{"formula": "Fe₃Co₂Ni₂", "sg": "R3m, No. 160", "case": "(112̄0) surface, 4.9 Å slab", "xc": "PET-OMat-S (machine-learned potential)", "surface energy σ [J m⁻²]": 2.35}
{"formula": "Nb8Fe", "sg": "Fmmm", "case": "(001) surface, 6.8 Å film", "xc": "N12", "magnetic moment [μB per atom]": 0.16}
{"formula": "MgY₃Ir₂RhZn₂", "sg": "Amm2, No. 38", "xc": "PET-MAD-S 1.6 (machine-learned potential)", "remark": "without LO-TO splitting", "highest-frequency Γ mode without LO–TO splitting [1/cm]": 281}
{"formula": "Y₃Ag₃Si₂Ge", "sg": "P6̄2m, No. 189", "xc": "MACE-MPA-0 (machine-learned potential)", "lowest zone-center optical phonon frequency (negative if imaginary) [1/cm]": 82.27}